Crystal  Symmetry  Theory  Result
K2LiNbO4  C2/m, no. 12  r2SCAN meta-GGA  average partial charge on potassium by Bader partitioning 0.85 e; average partial charge on lithium by Bader partitioning 0.90 e; average partial charge on niobium by Bader partitioning 2.63 e; average partial charge on oxygen by Bader partitioning -1.30 e
AgNiPuO6  P-31c, no. 163  r²SCAN+U  5f orbital population per Pu atom (occupied states) 4.7; centre of gravity of the occupied Pu 5f states with respect to the Fermi energy -2.45 eV; 2p orbital population per O atom (occupied states) 4.6; centre of gravity of the occupied O 2p states with respect to the Fermi energy -3.14 eV
CsAgPuTe3  Cmcm  r²SCAN+rVV10  maximum spin moment within an atomic sphere 4.58 μ_B; altermagnetic stabilisation energy, min E_other − min E_AM -10 meV per magnetic atom
Mg4Ag5  P63/mcm  r2SCAN meta-GGA  mean Bader basin volume V_Bader of Mg 6.4 Å³; mean Bader basin volume V_Bader of Ag 27.5 Å³
Pd3Pt3Ga2  Pmmm  r2SCAN meta-GGA  plasma frequency ω_p 4.43 eV; RMS Fermi velocity 3.51 ×10⁵ m/s; resistivity–mean free path product (ρλ) 9.65 ×10⁻¹⁶ Ω m²; lowest free-carrier plasma energy 4.31 eV; maximum plasma energy ħω_p 4.50 eV; ρλ product along the best axis 9.36 ×10⁻¹⁶ Ω m²
PaSnSe3  P2_1/m, no. 11  r²SCAN+rVV10 shifted to the HSE06 gap  theoretical excess of the optical onset over the energy gap 0.27 eV; threshold energy for direct absorption of 10 per micrometer 3.21 eV; 589 nm absorption coefficient due to k-conserving transitions 5.4 per μm; ideal solar cell efficiency for a 0.5 μm thick absorber with direct absorption only 23.0 %
Rh3PtSi2  Pmc2_1, no. 26  r2SCAN meta-GGA  plasma frequency ω_p 3.09 eV; RMS Fermi velocity 2.90 ×10⁵ m/s; resistivity–mean free path product (ρλ) 16.5 ×10⁻¹⁶ Ω m²; lowest free-carrier plasma energy 2.46 eV; maximum plasma energy ħω_p 3.96 eV; ρλ product along the best axis 11.1 ×10⁻¹⁶ Ω m²
NaBaCe2(CO3)4F  P63/mmc  r²SCAN+U  Pugh's ratio B/G 2.42; longitudinal speed of sound 5.38 km/s; transverse wave speed c_T 2.78 km/s; mean sound velocity v_m 3.11 km/s; T_D 401 K; minimum lattice contribution to the thermal conductivity 1.1 W m⁻¹ K⁻¹